CsK₂MnBr₅ (space group I4/mcm); r2SCAN+U+rVV10; m_e* 5.50 m0
C₉H₈O₂S (space group P2₁); r2SCAN+rVV10; m_e* 3.70 m0
CuIn3Se5 (space group P1); r2SCAN+rVV10; m_e* 0.11 m0
K₂HgPaI₆ (space group R3); r2SCAN+rVV10; m_e* 17.00 m0
C₁₉H₁₈N₂ (space group P1̄); r2SCAN+rVV10; m_e* 22.00 m0
MgCr2O4 (space group Cmcm); r2SCAN+U; m_e* 2.90 m0
K₄La₃NpS₈ (space group R3̄m); r2SCAN+rVV10; m_e* 0.67 m0
A-site-ordered perovskite ErCu₃Fe₄O₁₂; r2SCAN+U; m_e* 13.00 m0